DFT results

According to r2SCAN meta-GGA, a N dopant on an O site (N(O)) (site 1 of 3) in FeSeO4 in Pmn2_1 (12.5% N) (remark: not the ground state) has a calculated widest gap near the Fermi level of 0.916 eV and a calculated gap between filled and empty levels of 0.232 eV.
According to TASK, a neutral interstitial Kr atom (Kr(i)) in GaBP2 in P-4m2 (32-atom cell) has a calculated widest gap near the Fermi level of 0.655 eV and a calculated gap between filled and empty levels of 0.655 eV.
According to r2SCAN meta-GGA, a neutral S vacancy (site 2 of 4) in CdZnS2 in Cm (32-atom cell) has a calculated widest gap near the Fermi level of 2.310 eV and a calculated gap between filled and empty levels of 2.310 eV.
According to HSE06 hybrid DFT, an Y dopant on a Ca site (Y(Ca)) (8-fold site) in Ca4IrO6 in R-3c (1 in 16) has a calculated widest gap near the Fermi level of 2.713 eV, a calculated gap between filled and empty levels of 0.260 eV, a net spin moment of the cell of 3 μB and a largest spin moment on one atom of 0.557 μB.